DFT results

- amorphous In-Ga-Zn oxide (In:Ga:Zn = 2:1:3), O atom (bonded to 2 In and 1 Zn; to 3 In and 1 Zn without the defect; 2.86 Å from the defect) at an O vacancy (charge +2; the missing O was bonded to 2 In and 1 Zn; nearest metals Zn at 2.4 Å, Zn at 2.6 Å, In at 2.7 Å, In at 3.0 Å and In at 3.1 Å): r²SCAN (remark: not checked against measurements; a learned potential made the glass; without the cell's charged background, about 0.2 eV higher per unit of positive charge; with the core hole its sign may differ) initial-state O 1s binding energy relative to the average for oxygen in the defect-free film 0.01 eV, defect-induced initial-state shift in the O 1s binding energy of the same atom -0.12 eV
- amorphous In-Zn oxide (In:Zn = 1:3), O atom (bonded to 2 In and 1 Zn; to 3 In without the defect; 2.20 Å from the defect) at an O vacancy holding one H (charge +1; as H on metal; the missing O was bonded to 1 In and 3 Zn; nearest metals In at 1.8 Å, Zn at 2.1 Å, Zn at 2.2 Å, Zn at 2.2 Å and In at 3.3 Å): r²SCAN (remark: not checked against measurements; a learned potential made the glass; without the cell's charged background, about 0.2 eV higher per unit of positive charge; with the core hole its sign may differ) initial-state O 1s binding energy relative to the average for oxygen in the defect-free film -0.45 eV, defect-induced initial-state shift in the O 1s binding energy of the same atom 0.35 eV
- amorphous oxide with a metal composition of In:Ga:Zn = 3:1:2, O atom (bonded to 1 In, 1 Ga and 1 Zn; 3.92 Å from the defect) at an O vacancy with one H 4.4 Å away (charge -1; as H on metal; the missing O was bonded to 3 In; the metals nearest to the vacant site are In at 1.5 Å, In at 2.2 Å, Ga at 2.5 Å, In at 2.7 Å and In at 3.5 Å): r²SCAN (remark: not checked against measurements; a learned potential made the glass; it may ionize in a larger cell; metals trap two of the electrons, and in HSE06 such forms are almost never as stable as charge +1; includes a lasting rearrangement of the glass; without the cell's charged background, about 0.2 eV higher per unit of positive charge; with the core hole its sign may differ) initial-state O 1s binding energy relative to the average for oxygen in the defect-free film 0.00 eV, defect-induced initial-state shift in the O 1s binding energy of the same atom -0.08 eV
- amorphous oxide with a metal composition of In:Ga:Zn = 1:3:2, O atom (bonded to 2 Ga and 1 Zn; 3.81 Å from the defect) (the lower in shift of 2 such) at an O vacancy with one H 3.8 Å away (charge -1; as H on metal; the missing O was bonded to 3 Ga; the metals nearest to the vacant site are Ga at 1.4 Å, In at 2.1 Å, Zn at 2.4 Å, Ga at 3.3 Å and Ga at 3.4 Å): r²SCAN (remark: not checked against measurements; a learned potential made the glass; metals trap two of the electrons, and in HSE06 such forms are almost never as stable as charge +1; without the cell's charged background, about 0.2 eV higher per unit of positive charge; with the core hole its sign may differ) initial-state O 1s binding energy relative to the average for oxygen in the defect-free film 0.12 eV, defect-induced initial-state shift in the O 1s binding energy of the same atom -0.06 eV
- amorphous oxide with a metal composition of In:Ga:Zn = 3:2:1, O atom (bonded to 2 In and 2 Zn; 3.52 Å from the defect) at an O vacancy (charge 0; the missing O was bonded to 1 In, 2 Ga and 1 Zn; nearest metals Ga at 1.8 Å, In at 1.8 Å, Zn at 2.5 Å, Ga at 2.5 Å and Ga at 3.5 Å): r²SCAN (remark: not checked against measurements; a learned potential made the glass; with the core hole its sign may differ) initial-state O 1s binding energy relative to the average for oxygen in the defect-free film -0.35 eV, defect-induced initial-state shift in the O 1s binding energy of the same atom 0.08 eV
- a-Ga-Zn-O (cation ratio Ga:Zn = 5:1), O atom (bonded to 3 Ga; 3.29 Å from the defect) at an O vacancy holding one H (charge +1; as H on metal; the missing O was bonded to 3 Ga; nearest metals Ga at 1.8 Å, Ga at 2.1 Å, Ga at 2.9 Å, Ga at 3.1 Å and Ga at 3.7 Å): r²SCAN (remark: not checked against measurements; a learned potential made the glass; includes a lasting rearrangement of the glass; without the cell's charged background, about 0.2 eV higher per unit of positive charge; with the core hole its sign may differ) initial-state O 1s binding energy relative to the average for oxygen in the defect-free film 0.24 eV, defect-induced initial-state shift in the O 1s binding energy of the same atom -0.08 eV
- amorphous oxide with a metal composition of In:Ga:Zn = 10:1:1, O atom (bonded to 4 In; to 3 In without the defect; 2.80 Å from the defect) at an O vacancy with one H 2.3 Å away (charge -1; as H on metal; the missing O was bonded to 3 In; the metals nearest to the vacant site are In at 1.5 Å, In at 1.9 Å, In at 2.3 Å, In at 3.1 Å and In at 3.5 Å): r²SCAN (remark: not checked against measurements; a learned potential made the glass; it may ionize in a larger cell; metals trap two of the electrons, and in HSE06 such forms are almost never as stable as charge +1; without the cell's charged background, about 0.2 eV higher per unit of positive charge; with the core hole its sign may differ) initial-state O 1s binding energy relative to the average for oxygen in the defect-free film 0.05 eV, defect-induced initial-state shift in the O 1s binding energy of the same atom 0.05 eV
- a-In-Ga-O (cation ratio In:Ga = 1:5), O atom (bonded to 1 In and 3 Ga; 3.60 Å from the defect) at an O vacancy (charge +2; the missing O was bonded to 1 In and 2 Ga; nearest metals Ga at 2.2 Å, Ga at 2.4 Å, Ga at 2.8 Å, Ga at 2.8 Å and In at 2.9 Å): r²SCAN (remark: not checked against measurements; a learned potential made the glass; without the cell's charged background, about 0.2 eV higher per unit of positive charge; with the core hole its sign may differ) initial-state O 1s binding energy relative to the average for oxygen in the defect-free film -0.29 eV, defect-induced initial-state shift in the O 1s binding energy of the same atom 0.06 eV
- a-InGaZnO₄ at a low density of 5.24 g/cm³, O atom (bonded to 1 In, 1 Ga and 1 Zn; 3.40 Å from the defect) at an O vacancy with one H 4.2 Å away (charge -1; as H on metal; the missing O was bonded to 2 In and 1 Zn; the metals nearest to the vacant site are In at 1.6 Å, In at 1.8 Å, Zn at 2.2 Å, Zn at 2.6 Å and In at 3.4 Å): r²SCAN (remark: not checked against measurements; a learned potential made the glass; metals trap two of the electrons, and in HSE06 such forms are almost never as stable as charge +1; without the cell's charged background, about 0.2 eV higher per unit of positive charge; with the core hole its sign may differ) initial-state O 1s binding energy relative to the average for oxygen in the defect-free film -0.51 eV, defect-induced initial-state shift in the O 1s binding energy of the same atom 0.30 eV
- amorphous oxide with a metal composition of In:Ga:Zn = 2:1:2, O atom (bonded to 2 Ga and 1 Zn; to 2 Ga and 2 Zn without the defect; 3.34 Å from the defect) at an O vacancy with one H 2.2 Å away (charge -1; as H on metal; the missing O was bonded to 1 In and 3 Zn; the metals nearest to the vacant site are Zn at 1.5 Å, In at 1.9 Å, Zn at 2.4 Å, Zn at 2.5 Å and Zn at 3.7 Å): r²SCAN (remark: not checked against measurements; a learned potential made the glass; metals trap two of the electrons, and in HSE06 such forms are almost never as stable as charge +1; without the cell's charged background, about 0.2 eV higher per unit of positive charge; with the core hole its sign may differ) initial-state O 1s binding energy relative to the average for oxygen in the defect-free film -0.38 eV, defect-induced initial-state shift in the O 1s binding energy of the same atom 0.02 eV
- a-In-Ga-O (cation ratio In:Ga = 1:1), O atom (bonded to 1 In and 2 Ga; 2.50 Å from the defect) at interstitial H (charge -1; as a hydroxyl; nearest metals Ga at 2.3 Å, Ga at 2.5 Å, In at 2.6 Å, Ga at 2.6 Å and In at 2.9 Å): r²SCAN (remark: not checked against measurements; a learned potential made the glass; metals trap two of the electrons, and in HSE06 such forms are almost never as stable as charge +1; includes a lasting rearrangement of the glass; without the cell's charged background, about 0.2 eV higher per unit of positive charge; with the core hole its sign may differ) initial-state O 1s binding energy relative to the average for oxygen in the defect-free film -0.09 eV, defect-induced initial-state shift in the O 1s binding energy of the same atom -0.24 eV
- a-Ga-Zn-O (cation ratio Ga:Zn = 1:1), O atom (bonded to 2 Ga and 1 Zn; to 3 Ga and 1 Zn without the defect; 3.12 Å from the defect) at an O vacancy (charge +2; the missing O was bonded to 2 Ga and 1 Zn; nearest metals Zn at 1.6 Å, Ga at 2.2 Å, Ga at 2.6 Å, Zn at 3.2 Å and Ga at 3.3 Å): r²SCAN (remark: not checked against measurements; a learned potential made the glass; includes a lasting rearrangement of the glass; without the cell's charged background, about 0.2 eV higher per unit of positive charge; with the core hole its sign may differ) initial-state O 1s binding energy relative to the average for oxygen in the defect-free film -0.35 eV, defect-induced initial-state shift in the O 1s binding energy of the same atom -0.68 eV
- amorphous In-Ga-Zn oxide (In:Ga:Zn = 1:4:1), O atom (bonded to 3 Ga; 2.80 Å from the defect) at interstitial H (charge -1; as a hydroxyl; nearest metals Ga at 2.3 Å, Ga at 2.4 Å, Ga at 2.6 Å, Ga at 2.7 Å and Ga at 2.8 Å): r²SCAN (remark: not checked against measurements; a learned potential made the glass; metals trap two of the electrons, and in HSE06 such forms are almost never as stable as charge +1; includes a lasting rearrangement of the glass; without the cell's charged background, about 0.2 eV higher per unit of positive charge; with the core hole its sign may differ) initial-state O 1s binding energy relative to the average for oxygen in the defect-free film -0.53 eV, defect-induced initial-state shift in the O 1s binding energy of the same atom -0.02 eV
- amorphous In-Ga-Zn oxide (In:Ga:Zn = 1:1:4), O atom (bonded to 1 Ga and 2 Zn; 3.65 Å from the defect) at an O vacancy holding two H (charge +2; as one H on metal and a hydroxyl; the missing O was bonded to 1 In, 1 Ga and 2 Zn; nearest metals Ga at 1.9 Å, Zn at 2.0 Å, In at 2.6 Å, Ga at 3.3 Å and Zn at 3.5 Å): r²SCAN (remark: not checked against measurements; a learned potential made the glass; the structure isn't a minimum in HSE06; without the cell's charged background, about 0.2 eV higher per unit of positive charge; with the core hole its sign may differ) initial-state O 1s binding energy relative to the average for oxygen in the defect-free film -0.19 eV, defect-induced initial-state shift in the O 1s binding energy of the same atom 0.13 eV
- amorphous oxide with a metal composition of In:Ga:Zn = 1:2:1, O atom (bonded to 1 In and 2 Ga; to 2 In and 2 Ga without the defect; 3.22 Å from the defect) at interstitial H (charge +1; as a hydroxyl; nearest metals Ga at 2.3 Å, Ga at 2.4 Å, In at 2.8 Å, Ga at 2.9 Å and In at 3.0 Å): r²SCAN (remark: not checked against measurements; a learned potential made the glass; includes a lasting rearrangement of the glass; without the cell's charged background, about 0.2 eV higher per unit of positive charge; with the core hole its sign may differ) initial-state O 1s binding energy relative to the average for oxygen in the defect-free film 0.54 eV, defect-induced initial-state shift in the O 1s binding energy of the same atom -0.13 eV
- amorphous oxide with a metal composition of In:Ga:Zn = 2:3:1, O atom (bonded to 3 In and 1 Ga; 2.35 Å from the defect) at interstitial H (charge -1; as a hydroxyl; nearest metals In at 2.6 Å, In at 2.7 Å, In at 2.7 Å, In at 2.8 Å and In at 2.9 Å): r²SCAN (remark: not checked against measurements; a learned potential made the glass; it may ionize in a larger cell; metals trap two of the electrons, and in HSE06 such forms are almost never as stable as charge +1; includes a lasting rearrangement of the glass; without the cell's charged background, about 0.2 eV higher per unit of positive charge; with the core hole its sign may differ) initial-state O 1s binding energy relative to the average for oxygen in the defect-free film -0.44 eV, defect-induced initial-state shift in the O 1s binding energy of the same atom -0.33 eV
- non-crystalline In₂O₃, O atom (bonded to 3 In; to 4 In without the defect; 3.68 Å from the defect) at interstitial H (charge -1; as H on metal; nearest metals In at 1.8 Å, In at 2.0 Å, In at 3.1 Å, In at 3.2 Å and In at 3.2 Å): r²SCAN (remark: not checked against measurements; a learned potential made the glass; usually not the lowest form at this charge; without the cell's charged background, about 0.2 eV higher per unit of positive charge; with the core hole its sign may differ) initial-state O 1s binding energy relative to the average for oxygen in the defect-free film -0.02 eV, defect-induced initial-state shift in the O 1s binding energy of the same atom -0.25 eV
- non-crystalline Ga₂O₃, O atom (bonded to 3 Ga; 3.19 Å from the defect) at an O vacancy holding one H (charge +1; as H on metal; the missing O was bonded to 3 Ga; nearest metals Ga at 1.8 Å, Ga at 2.2 Å, Ga at 2.3 Å, Ga at 3.1 Å and Ga at 3.6 Å): r²SCAN (remark: not checked against measurements; a learned potential made the glass; without the cell's charged background, about 0.2 eV higher per unit of positive charge; with the core hole its sign may differ) initial-state O 1s binding energy relative to the average for oxygen in the defect-free film 0.51 eV, defect-induced initial-state shift in the O 1s binding energy of the same atom 0.24 eV
- a-In-Zn-O (cation ratio In:Zn = 1:1), O atom (bonded to 3 In and 1 Zn; 2.98 Å from the defect) at an O vacancy holding two H (charge 0; as two H on metals; the missing O was bonded to 3 In; nearest metals In at 1.9 Å, In at 2.3 Å, In at 2.4 Å, Zn at 3.2 Å and Zn at 3.3 Å): r²SCAN (remark: not checked against measurements; a learned potential made the glass; includes a lasting rearrangement of the glass; with the core hole its sign may differ) initial-state O 1s binding energy relative to the average for oxygen in the defect-free film 0.14 eV, defect-induced initial-state shift in the O 1s binding energy of the same atom -0.15 eV
- amorphous In-Ga oxide (In:Ga = 3:1), O atom (bonded to 3 In and 1 Ga; 3.50 Å from the defect) at an O vacancy (charge 0; the missing O was bonded to 3 In; nearest metals In at 1.6 Å, In at 2.2 Å, In at 2.6 Å, In at 2.8 Å and Ga at 3.0 Å): r²SCAN (remark: not checked against measurements; a learned potential made the glass; with the core hole its sign may differ) initial-state O 1s binding energy relative to the average for oxygen in the defect-free film -0.11 eV, defect-induced initial-state shift in the O 1s binding energy of the same atom 0.00 eV
- amorphous oxide with a metal composition of In:Ga:Zn = 3:1:1, O atom (bonded to 1 In and 2 Ga; 3.93 Å from the defect) at an O vacancy (charge +2; the missing O was bonded to 2 In and 1 Ga; nearest metals Ga at 2.1 Å, In at 2.2 Å, In at 2.3 Å, In at 3.1 Å and Zn at 3.4 Å): r²SCAN (remark: not checked against measurements; a learned potential made the glass; without the cell's charged background, about 0.2 eV higher per unit of positive charge; with the core hole its sign may differ) initial-state O 1s binding energy relative to the average for oxygen in the defect-free film 0.36 eV, defect-induced initial-state shift in the O 1s binding energy of the same atom 0.34 eV
- a-In-Zn-O (cation ratio In:Zn = 1:5), O atom (bonded to 5 Zn; 2.87 Å from the defect) at an O vacancy (charge +2; the missing O was bonded to 2 In and 2 Zn; nearest metals In at 2.2 Å, Zn at 2.2 Å, In at 2.4 Å, Zn at 2.5 Å and Zn at 3.2 Å): r²SCAN (remark: not checked against measurements; a learned potential made the glass; the structure isn't a minimum in HSE06; without the cell's charged background, about 0.2 eV higher per unit of positive charge; with the core hole its sign may differ) initial-state O 1s binding energy relative to the average for oxygen in the defect-free film 0.28 eV, defect-induced initial-state shift in the O 1s binding energy of the same atom 0.42 eV
- amorphous In-Zn oxide (In:Zn = 2:1), O atom (bonded to 3 In; to 4 In without the defect; 2.35 Å from the defect) at an O vacancy (charge +2; the missing O was bonded to 3 In; nearest metals In at 2.0 Å, In at 2.5 Å, In at 3.4 Å, In at 3.5 Å and In at 3.7 Å): r²SCAN (remark: not checked against measurements; a learned potential made the glass; without the cell's charged background, about 0.2 eV higher per unit of positive charge; with the core hole its sign may differ) initial-state O 1s binding energy relative to the average for oxygen in the defect-free film 0.35 eV, defect-induced initial-state shift in the O 1s binding energy of the same atom 0.05 eV
- a-In-Zn-O (cation ratio In:Zn = 5:1), O atom (bonded to 3 In; 3.70 Å from the defect) at an O vacancy (charge +2; the missing O was bonded to 3 In; nearest metals In at 2.1 Å, In at 2.1 Å, In at 2.7 Å, Zn at 3.0 Å and In at 3.8 Å): r²SCAN (remark: not checked against measurements; a learned potential made the glass; without the cell's charged background, about 0.2 eV higher per unit of positive charge; with the core hole its sign may differ) initial-state O 1s binding energy relative to the average for oxygen in the defect-free film 0.33 eV, defect-induced initial-state shift in the O 1s binding energy of the same atom 0.15 eV
- a-Ga-Zn-O (cation ratio Ga:Zn = 2:1), O atom (bonded to 3 Ga; 2.83 Å from the defect) at an O vacancy (charge 0; the missing O was bonded to 2 Ga and 1 Zn; nearest metals Zn at 1.5 Å, Ga at 1.6 Å, Ga at 1.8 Å, Ga at 3.1 Å and Ga at 3.3 Å): r²SCAN (remark: not checked against measurements; a learned potential made the glass; with the core hole its sign may differ) initial-state O 1s binding energy relative to the average for oxygen in the defect-free film 0.07 eV, defect-induced initial-state shift in the O 1s binding energy of the same atom -0.28 eV
- a-In-Ga-O (cation ratio In:Ga = 2:1), O atom (bonded to 3 In and 1 Ga; 2.89 Å from the defect) at an O vacancy with one H 4.4 Å away (charge +1; as H on metal; the missing O was bonded to 1 In and 2 Ga; the metals nearest to the vacant site are Ga at 2.1 Å, Ga at 2.5 Å, In at 2.7 Å, In at 3.1 Å and Ga at 3.2 Å): r²SCAN (remark: not checked against measurements; a learned potential made the glass; without the cell's charged background, about 0.2 eV higher per unit of positive charge; with the core hole its sign may differ) initial-state O 1s binding energy relative to the average for oxygen in the defect-free film 0.27 eV, defect-induced initial-state shift in the O 1s binding energy of the same atom 0.01 eV
- amorphous In-Ga-Zn oxide (In:Ga:Zn = 2:1:1), O atom (bonded to 3 In and 1 Ga; 3.04 Å from the defect) at an O vacancy (charge +2; the missing O was bonded to 2 In and 1 Ga; nearest metals In at 2.0 Å, In at 2.3 Å, Ga at 2.5 Å, In at 3.1 Å and In at 3.4 Å): r²SCAN (remark: not checked against measurements; a learned potential made the glass; includes a lasting rearrangement of the glass; without the cell's charged background, about 0.2 eV higher per unit of positive charge; with the core hole its sign may differ) initial-state O 1s binding energy relative to the average for oxygen in the defect-free film -0.15 eV, defect-induced initial-state shift in the O 1s binding energy of the same atom -0.28 eV
- amorphous oxide with a metal composition of In:Ga:Zn = 1:1:2, O atom (bonded to 2 Ga and 1 Zn; 2.65 Å from the defect) at an O vacancy with one H 3.1 Å away (charge -1; as H on metal; the missing O was bonded to 2 Ga and 1 Zn; the metals nearest to the vacant site are In at 1.8 Å, Zn at 2.1 Å, Ga at 2.7 Å, In at 3.0 Å and Ga at 3.1 Å): r²SCAN (remark: not checked against measurements; a learned potential made the glass; it may ionize in a larger cell; metals trap two of the electrons, and in HSE06 such forms are almost never as stable as charge +1; without the cell's charged background, about 0.2 eV higher per unit of positive charge; with the core hole its sign may differ) initial-state O 1s binding energy relative to the average for oxygen in the defect-free film -0.10 eV, defect-induced initial-state shift in the O 1s binding energy of the same atom 0.14 eV
- a-In-Ga-O (cation ratio In:Ga = 1:2), O atom (bonded to 1 In and 2 Ga; 2.99 Å from the defect) at interstitial H (charge -1; as H on metal; nearest metals Ga at 1.5 Å, Ga at 2.8 Å, Ga at 3.0 Å, Ga at 3.3 Å and In at 3.4 Å): r²SCAN (remark: not checked against measurements; a learned potential made the glass; usually not the lowest form at this charge; without the cell's charged background, about 0.2 eV higher per unit of positive charge; with the core hole its sign may differ) initial-state O 1s binding energy relative to the average for oxygen in the defect-free film 0.55 eV, defect-induced initial-state shift in the O 1s binding energy of the same atom 0.00 eV
- amorphous Ga-Zn oxide (Ga:Zn = 1:5), O atom (bonded to 4 Zn; 3.21 Å from the defect) at an O vacancy holding two H (charge +2; as one H on metal and a hydroxyl; the missing O was bonded to 1 Ga and 3 Zn; nearest metals Ga at 1.8 Å, Zn at 1.9 Å, Zn at 2.5 Å, Ga at 3.2 Å and Zn at 3.2 Å): r²SCAN (remark: not checked against measurements; a learned potential made the glass; without the cell's charged background, about 0.2 eV higher per unit of positive charge; with the core hole its sign may differ) initial-state O 1s binding energy relative to the average for oxygen in the defect-free film 0.02 eV, defect-induced initial-state shift in the O 1s binding energy of the same atom 0.18 eV
- amorphous oxide with a metal composition of In:Ga:Zn = 5:1:3, O atom (bonded to 2 In and 1 Ga; 2.45 Å from the defect) at an O vacancy holding two H (charge 0; as two H on metals; the missing O was bonded to 2 In, 1 Ga and 1 Zn; nearest metals Zn at 2.1 Å, Ga at 2.1 Å, In at 2.2 Å, In at 2.3 Å and In at 3.4 Å): r²SCAN (remark: not checked against measurements; a learned potential made the glass; with the core hole its sign may differ) initial-state O 1s binding energy relative to the average for oxygen in the defect-free film -0.26 eV, defect-induced initial-state shift in the O 1s binding energy of the same atom -0.10 eV
- amorphous In-Ga-Zn oxide (In:Ga:Zn = 1:3:6), O atom (bonded to 1 In, 1 Ga and 2 Zn; 3.19 Å from the defect) at an O vacancy (charge +2; the missing O was bonded to 3 In and 1 Zn; nearest metals Zn at 2.4 Å, In at 2.4 Å, In at 2.5 Å, In at 2.7 Å and In at 2.9 Å): r²SCAN (remark: not checked against measurements; a learned potential made the glass; includes a lasting rearrangement of the glass; without the cell's charged background, about 0.2 eV higher per unit of positive charge; with the core hole its sign may differ) initial-state O 1s binding energy relative to the average for oxygen in the defect-free film 0.00 eV, defect-induced initial-state shift in the O 1s binding energy of the same atom -0.04 eV